{"formula": "amorphous SiO2 with 4.1 OH/nm²", "case": "reaction O-H* + Ru(PhEt)(Et-chd) → O-Ru(PhEt)(Et-chd·H)* (Ru(PhEt)(Et-chd) = (1-ethyl-1,4-cyclohexadiene)(ethylbenzene)ruthenium), A = 1.45 nm², P = 10 Pa", "xc": "transition-state theory on r2SCAN+rVV10", "remark": "this method missed its lab check on sticking probabilities; a higher saddle may lie on the way; a lower path may exist; an approximate top, which may be no true saddle; one patch of a glass that a learned potential made; the adsorbed and transition states count from slightly different forms of the surface; the slab has a lower form", "Arrhenius activation energy at 250 °C, relative to the adsorbed state [eV]": 0.48, "log10(ν / s⁻¹) of the reaction out of the adsorbed state at 250 °C": 12.7, "log k (base 10, k in s⁻¹) for the surface reaction from the adsorbed state at 250 °C": 8.0, "log10 of the forward rate per site in s⁻¹ at 250 °C, ignoring the reverse reaction": 3.9}